Computed values

Q: What does r²SCAN give for Fe4Co2GeSi (P-4m2, tetragonal)?
A: The average atomic basin volume of iron from Bader analysis is 10.5 Å3, the average atomic basin volume of cobalt from Bader analysis is 11.1 Å3, the average atomic basin volume of germanium from Bader analysis is 13.2 Å3 and the average atomic basin volume of silicon from Bader analysis is 11.9 Å3.

Task: estimate the r²SCAN result for TaCrB2 (Amm2, orthorhombic).
Answer: average atomic basin volume of tantalum from Bader analysis 12.0 Å3, average atomic basin volume of chromium from Bader analysis 9.7 Å3 and average atomic basin volume of boron from Bader analysis 8.8 Å3

Q: What does r²SCAN give for La12ZnSn3 (P4/mmm, tetragonal)?
A: The average atomic basin volume of lanthanum from Bader analysis is 29.2 Å3, the average atomic basin volume of zinc from Bader analysis is 33.2 Å3 and the average atomic basin volume of tin from Bader analysis is 41.5 Å3.

Task: estimate the r²SCAN+U result for Mg30CoCrO32 (P4/mmm, tetragonal).
Answer: average atomic basin volume of magnesium from Bader analysis 4.5 Å3, average atomic basin volume of cobalt from Bader analysis 10.8 Å3, average atomic basin volume of chromium from Bader analysis 7.6 Å3 and average atomic basin volume of oxygen from Bader analysis 13.9 Å3

Task: estimate the r²SCAN+rVV10 result for BaSr5As4 (C2/m, monoclinic).
Answer: average atomic basin volume of barium from Bader analysis 29.1 Å3, average atomic basin volume of strontium from Bader analysis 22.2 Å3 and average atomic basin volume of arsenic from Bader analysis 48.2 Å3

Task: estimate the r²SCAN result for RbMgPO4 (Pnma, orthorhombic).
Answer: average atomic basin volume of rubidium from Bader analysis 28.6 Å3, average atomic basin volume of magnesium from Bader analysis 5.1 Å3, average atomic basin volume of phosphorus from Bader analysis 2.8 Å3 and average atomic basin volume of oxygen from Bader analysis 19.3 Å3

Task: estimate the r²SCAN result for Hf6CoAs2 (P-62m, hexagonal).
Answer: average atomic basin volume of hafnium from Bader analysis 16.7 Å3, average atomic basin volume of cobalt from Bader analysis 19.3 Å3 and average atomic basin volume of arsenic from Bader analysis 23.9 Å3

Q: What does r²SCAN give for Y2Co3Ge4 (Cmce, orthorhombic)?
A: The average atomic basin volume of yttrium from Bader analysis is 14.4 Å3, the average atomic basin volume of cobalt from Bader analysis is 13.8 Å3 and the average atomic basin volume of germanium from Bader analysis is 18.3 Å3.